First-principles data

[r2SCAN+rVV10] MFM capacitor at V = 0 (film: Pca21 Hf0.5Zr0.5O2 (001), both electrodes: IrO2 (100) with O termination), 8 cation planes thick, ordered alloy, rutile IrO2 strained to fit the film, abrupt single-domain model, polarization counted from cubic fluorite, polarized from bottom to top, with one O moved from the film's outermost layer into the electrode at the top interface, one per 79 Å², neutral cell, planes counted from the interface that the polarization points away from (remark: not checked against measurements; an electrode reconstructed; the film became distorted at an interface): defect-induced band shift in cation layer 7 with respect to the Fermi level = 0.00 eV, defect-induced band shift in cation layer 8 with respect to the Fermi level = 0.05 eV
[r2SCAN+rVV10] ferroelectric Pca2_1 Hf0.5Zr0.5O2(001) film sandwiched between Rh(110) electrodes under short-circuit conditions, 8 cation planes thick, ordered alloy, fcc Rh strained to fit the film, abrupt single-domain model, polarization counted from cubic fluorite, polarized from bottom to top, with one O moved from the film's outermost layer into the electrode at the top interface, one per 79 Å², neutral cell, planes counted from the interface that the polarization points away from (remark: not checked against measurements): defect-induced band shift in cation layer 7 with respect to the Fermi level = -0.44 eV, defect-induced band shift in cation layer 8 with respect to the Fermi level = -0.26 eV